Computed values

According to r²SCAN+rVV10 with PBEsol's Born charges and ε∞, anatase-type TiO₂ with Sn occupying 1 of the Ti sites in 8 formula units (single-domain (101) film, 0% epitaxial strain, P4̄2m phase, parent anatase axes, T = 0 K, fixed strain) (remark: this method missed its lab check; r2SCAN+rVV10 missed a lab check of how strain shifts anatase's soft mode) has an out-of-plane ΔP at 1 MV/cm (softer polarity) of 4.44 μC cm⁻² and an energy stored per unit volume at a through-thickness field of 1 MV/cm of the softer polarity of 2.22 J/cm³.
At the PBEsol level, BaTiO₃ in its perovskite form ((110) film at +2% biaxial strain, space group Cm, pseudocubic axes a ≤ b, single domain at 0 K and fixed strain) (remark: the same calculation in r2SCAN+rVV10 missed its lab check; the cell is polar, so this may be a frozen ferroelectric's response; r2SCAN+rVV10 missed a lab check of how strain shifts anatase's soft mode) shows an out-of-plane ΔP at 1 MV/cm (softer polarity) of 4.11 μC cm⁻² and an energy stored per unit volume at a through-thickness field of 1 MV/cm of the softer polarity of 2.08 J/cm³.
At the PBEsol level, rutile TiO₂ codoped with 1 Al_Ti and 1 F_O per 8 f.u. (single-domain epitaxial (001) film at 0 K, biaxial strain of 0%, fixed cell, most stable of the arrangements tested, Cm phase, ideal rutile frame with a ≤ b) (remark: the same calculation in r2SCAN+rVV10 missed its lab check; the cell is polar, so this may be a frozen ferroelectric's response; r2SCAN+rVV10 missed a lab check of how strain shifts anatase's soft mode; undoped rutile TiO2 comes out much too soft) shows an out-of-plane ΔP at 1 MV/cm (softer polarity) of 13.52 μC cm⁻² and an energy stored per unit volume at a through-thickness field of 1 MV/cm of the softer polarity of 6.32 J/cm³.
According to LDA, a rutile TiO₂ supercell (16 formula units) containing 1 oxygen vacancy and 2 Al substituting for Ti (lowest arrangement found, (100) film at -2% biaxial strain, space group Cm, the ideal rutile cell's axes, single domain at 0 K and fixed strain) (remark: the same calculation in r2SCAN+rVV10 missed its lab check; the rutile cell can't hold a distortion that may lower it; r2SCAN+rVV10 missed a lab check of how strain shifts anatase's soft mode; undoped rutile TiO2 comes out much too soft) has an out-of-plane ΔP at 1 MV/cm (softer polarity) of 6.14 μC cm⁻² and an energy stored per unit volume at a through-thickness field of 1 MV/cm of the softer polarity of 3.02 J/cm³.